HfZrO4 (Pc), C on O's site next to F on O's site, polar orthorhombic phase, Hf and Zr in alternate (001) planes, charge -3, on the O site with 2 Hf at 2.12 to 2.24 Å and 2 Zr at 2.15 to 2.26 Å and the O site with 2 Hf at 2.04 to 2.13 Å and 1 Zr at 2.17 Å, atom: Hf with 5 O at 2.08 to 2.28 Å, 1 C at 2.11 Å and 1 F at 2.43 Å, 2.1 Å from the defect
functional: r²SCAN ΔSCF
remark: such values missed their lab check, which had only other elements; the frozen core may make Hf's shifts 10 to 20% too large
Hf 4f core-level binding energy shift from the defect-free crystal: -1.18 eV
initial-state Hf 4f binding-energy shift with respect to the pristine crystal: -0.84 eV
core-hole screening component of the hafnium 4f XPS chemical shift vs. the defect-free crystal: -0.34 eV

monoclinic HfO2(001) on amorphous SiO2, Hf atom (bonded to 6 O at 1.88 to 2.73 Å; 2.6 Å from the defect's centre; 0.7 Å into the monoclinic HfO2 from the interface) at an O vacancy (charge +2; 2.6 Å into the monoclinic HfO2 from the interface) in a stack
functional: PBEsol ΔSCF on HSE06 geometries
remark: atoms' shifts narrowly missed their lab check; one small model of the interface; the frozen core made Hf's shifts 21% too large in test molecules
Hf 4f BE shift vs. the mean BE inside defect-free m-HfO2: 0.46 eV
Hf 4f binding-energy shift excluding final-state screening, referenced to the average inside monoclinic HfO2 without the defect: 0.17 eV
final-state (screening) contribution to the Hf 4f binding-energy shift with respect to the mean peak position inside the monoclinic HfO2 without the defect: 0.29 eV

monoclinic HfO2 (P21/c, #14), B substituting for Hf (B_{Hf}), charge -1, atom: Hf with 7 O at 2.00 to 2.30 Å and 1 B at 2.55 Å, 2.6 Å from the defect
functional: HSE06 ΔSCF on r²SCAN geometries
remark: such values missed their lab check, which had only other elements; the frozen core may make Hf's shifts 10 to 20% too large
Hf 4f core-level binding energy shift from the defect-free crystal: 0.08 eV

amorphous HfO2 on amorphous Al2O3, Hf atom (bonded to 7 O at 1.97 to 2.50 Å; 3.4 Å from the defect's centre; 1.0 Å into the amorphous HfO2 from the interface) at interstitial H (charge +1; 1.9 Å into the amorphous Al2O3 from the interface) in a stack
functional: HSE06 ΔSCF
remark: atoms' shifts narrowly missed their lab check; one small model of the interface; the frozen core made Hf's shifts 21% too large in test molecules
core-level shift (CLS) of Hf 4f from its mean binding energy inside the pristine (defect-free) amorphous HfO2: 0.66 eV